{"formula": "intermetallic Mn5Ni8Cu3Ga4", "sg": "No. 107", "xc": "DFT-r2SCAN", "epitaxial strain on silicon (001) at the optimal symmetry-conserving lattice match [%]": 0.0, "minimum matching area on Si(001) within 2% lattice mismatch [Å²]": 15, "in-plane strain for the best simple symmetry-conserving match to the silicon (001) substrate [%]": 0.0, "in-plane strain for the best simple epitaxial match to the silicon (001) substrate [%]": 0.0}
{"formula": "CsSrAs (cesium strontium arsenide)", "sg": "No. 129", "xc": "DFT-r2SCAN", "epitaxial strain on silicon (001) at the optimal symmetry-conserving lattice match [%]": 0.6, "minimum matching area on Si(001) within 2% lattice mismatch [Å²]": 30, "in-plane strain for the best simple epitaxial match to the silicon (001) substrate [%]": 0.6}
{"formula": "dicobalt boride", "sg": "No. 140", "xc": "DFT-r2SCAN", "epitaxial strain on silicon (001) at the optimal symmetry-conserving lattice match [%]": 10.5, "minimum matching area on Si(001) within 2% lattice mismatch [Å²]": 119, "in-plane strain for the best simple symmetry-conserving match to the silicon (001) substrate [%]": 10.5, "in-plane strain for the best simple epitaxial match to the silicon (001) substrate [%]": 10.5}
{"formula": "aluminum oxyfluoride", "sg": "No. 139", "xc": "DFT-r2SCAN", "epitaxial strain on silicon (001) at the optimal symmetry-conserving lattice match [%]": 5.1, "minimum matching area on Si(001) within 2% lattice mismatch [Å²]": 133, "in-plane strain for the best simple symmetry-conserving match to the silicon (001) substrate [%]": 5.1, "in-plane strain for the best simple epitaxial match to the silicon (001) substrate [%]": 5.1}